Computed values

We ran Stillinger-Weber (force field) on Cd3Hg2Se5 (R3m, no. 160) (remark: without LO-TO splitting) and found that its maximum zone-center phonon frequency (no LO-TO splitting) is 256 cm-1. When Hg5S4Se (Imm2) is calculated with Stillinger-Weber (force field) (remark: without LO-TO splitting), the maximum zone-center phonon frequency (no LO-TO splitting) is 346 cm-1.